| formula | space group | functional | calculated band gap [eV] |
|---|---|---|---|
| YF3 | P63/m | HSE06 | 10.43 |